DFT results

Crystal  Case  Method  Remark  ε⊥(0) relative to c at fixed strain  Static dielectric tensor component ε33 at fixed strain
wurtzite AlN with Nd on 16.7% of the cation sites  stress-free, one quasi-random Al40Nd8N48 cell  r2SCAN+rVV10  -  10.15  12.00
Sr and Sn co-doped wurtzite AlN (8.33% and 8.33% of cation sites, respectively)  stress-free, Al40Sr4Sn4N48 SQS supercell, one configuration  DFT (PBEsol)  -  9.51  11.73
wurtzite GaN with Mg on 2.08% of the cation sites and O on 2.08% of the anion sites  stress-free, one quasi-random Ga47MgN47O cell  hybrid DFT (HSE06)  not checked against measurements  9.24  10.31
Ca and Hf co-doped wurtzite GaN (12.5% and 12.5% of cation sites, respectively)  stress-free, Ga36Ca6Hf6N48 SQS supercell, one configuration  DFT (r2SCAN)  not checked against measurements  10.78  12.68
wurtzite AlN with Ca on 4.17% of the cation sites and Ti on 4.17% of the cation sites  stress-free, one quasi-random Al44Ca2Ti2N48 cell  DFT (PBEsol)  -  8.85  10.78
hexagonal wurtzite AlN containing lanthanum on 8.33% of cation sites, arranged as whole columns along [0001]  σ = 0, Al44La4N48 supercell  DFT-LDA  -  9.97  10.75
wz-Al0.75Sc0.25N with a cation-site La concentration of 16.7%  (0001)-oriented film at +2% biaxial strain, single Al28Sc12La8N48 special quasirandom structure  DFT (PBEsol)  not checked against measurements  13.79  18.40
Zn and Hf co-doped wurtzite AlN (8.33% and 8.33% of cation sites, respectively)  (0001)-oriented film at -2% biaxial strain, single Al40Zn4Hf4N48 special quasirandom structure  DFT (r2SCAN)  not checked against measurements  8.31  10.83